| formula | system | theory | remark | ¹⁷O quadrupole coupling C_Q (eQV_zz/h) [MHz] | electric field gradient asymmetry parameter |
|---|---|---|---|---|---|
| a-InGaZnO₄ cooled at a rate of 270 × 10¹² K/s | O atom (bonded to 1 Ga and 3 Zn at 1.97 to 2.03 Å), non-defective cell, melt-quench realization 4 | r2SCAN | such values missed their lab check; a learned potential made the glass | -2.04 | 0.59 |